Compound & Space group & System & Functional & Remark & Result \\
\hline
Pd3Cu3Sn2 & R3m & - & PET-OMat-S (machine-learned potential) & - & volume 16 Å³ per atom \\
Sr2ScNbO6 & P4/mmm & - & HSE06 hybrid DFT & - & theoretical minimum vertical band gap 2.141 eV \\
HfZr2Ti2N5 & R-3m & - & vdW-DF-cx & - & density of states within about 0.2 eV of the Fermi energy 0.377 states/eV per atom \\
KLaGeO4 & P4/nmm & - & mBJ & - & theoretical minimum vertical band gap 3.506 eV \\
CuAuBrI & Pmm2 & - & vdW-DF-cx & - & lowest zone-center optical phonon frequency (negative if imaginary) -30.42 cm⁻¹ \\
NaCuS & P4/nmm & +1% biaxial strain in the (001) plane & DFT-LDA & - & harmonic mean of the directional hole effective masses 0.303 m₀; energy relative to the unstrained structure 0.943 meV atom⁻¹; average in-plane stress (σ_xx + σ_yy)/2 (tensile > 0) 1.057 GPa \\
wurtzite MgTe & - & under biaxial strain of -1.5% in the (0001) plane & DFT (PBEsol) & - & lowest zone-center optical phonon frequency (negative if imaginary) 34.53 cm⁻¹; orientationally averaged electronic relative permittivity ε_r,∞ 5.590; static refractive index n(0) averaged over directions 2.364; birefringence (n_e − n_o) 0.030 \\
VWN2 & P-3m1 & - & DFT (PBEsol) & - & volume 9 Å³ per atom \\
HfSSe & R3m & - & r2SCAN meta-GGA & - & theoretical minimum vertical band gap 0.624 eV \\
cubic Rb2Se & - & +2.4% (110) biaxial strain, out-of-plane dimension fixed & r2SCAN+D3(BJ)-ATM & - & lowest zone-center optical phonon frequency (negative if imaginary) 72.97 cm⁻¹; orientationally averaged electronic relative permittivity ε_r,∞ 3.086; static refractive index n(0) averaged over directions 1.757 \\
Co3Ni3Cd2N2 & Pmmm & - & DFT (PBE) & - & theoretical VBM–CBM gap 0.0 eV \\
IrPtAl2 & P4/mmm & +3% (001) biaxial strain, out-of-plane dimension fixed & DFT (PBE) & without LO-TO splitting & top zone-centre optical mode 346 cm⁻¹ \\
Al2B3N4P & Imm2 & - & DFT (PBE) & doubtful & harmonic mean of the directional hole effective masses 0.416 m₀ \\
In2TeS & Fmmm & - & DFT (PBEsol) & - & heat of formation -0.3 eV/atom \\
CeBiSe2Cl2 & P4mm & - & PBE+D3(BJ) & - & ρ 6.559 g cm⁻³; ⟨d_NN⟩ 2.822 angstrom; unit cell dimension a 4.312 angstrom; unit-cell parameter c 7.870 angstrom; ⟨d_NN⟩ (Ce site, 9-fold coordination) 3.002 angstrom \\
GeSiO4 & Cmmm & - & PBE+D3(BJ) & - & lowest zone-center optical phonon frequency (negative if imaginary) 162.9 cm⁻¹ \\
Ge2SbGaTe5 & P3m1 & - & DFT-LDA & doubtful: it includes the strain energy of another functional's geometry & heat of formation -0.1 eV/atom \\
AgBiO2 & Pmc21 & under biaxial strain of -1% in the (001) plane & HSE06@PBE & - & theoretical minimum vertical band gap 1.631 eV \\
Pt2STe & - & nanosheet, uniaxially strained by -1% along a shortest lattice vector & r2SCAN meta-GGA & doubtful & vacuum work function 4.7 eV \\
VNbS2Se2 & P-6m2 & under an applied pressure of 1.5 GPa & PBE+D3(BJ) & - & unit cell dimension a 3.279 angstrom; unit-cell parameter c 11.86 angstrom; ρ 5.502 g cm⁻³; ⟨d_NN⟩ 2.465 angstrom \\
W2B & I4/mcm & -3% biaxial strain in the (001) plane & SCAN & - & density of states within about 0.2 eV of the Fermi energy 0.496 states/eV per atom \\
InAlPAs & P-4m2 & - & HSE06 hybrid DFT & - & theoretical minimum vertical band gap 1.601 eV \\
GaAlPSb & P3m1 & - & r2SCAN+rVV10 & - & volume 25 Å³ per atom \\
Ca3In & Fm-3m & under biaxial strain of -0.75% in the (111) plane & CHGNet 0.3.0 (machine-learned potential) & - & volume 32 Å³ per atom \\
W3MoSe8 & P-6m2 & +0.75% uniaxial strain parallel to [1-100] & rev-vdW-DF2 & - & avg. transverse strain ε_T -0.151 % \\
TiSn2S3Se3 & P3m1 & -0.8% uniaxial strain parallel to [1-100] & PBE+D3(BJ) & - & volume 23 Å³ per atom \\
InGaSbAs & P3m1 & - & DFT (PBEsol) & doubtful: it includes the strain energy of another functional's geometry & heat of formation -0.1 eV/atom \\
TiReS4 & P-6m2 & - & MACE-MPA-0 (machine-learned potential) & doubtful: it includes the strain energy of another functional's geometry & heat of formation -0.7 eV/atom \\
NbMo3S3Se2Te3 & Pm & +2.25% uniaxial strain parallel to [100] & DFT-LDA & - & theoretical VBM–CBM gap 0.0 eV \\
GeSn5 & P3m1 & -4.5% uniaxial strain parallel to [0001] & PET-OMAD-S (machine-learned potential) & - & volume 32 Å³ per atom \\
VTaCSi & R3m & - & vdW-DF & doubtful: it includes the strain energy of another functional's geometry & heat of formation -0.4 eV/atom \\
PtNi4Zn5 & C2/m & - & revTPSS & - & DOS(E_F) 0.263 states/eV per atom \\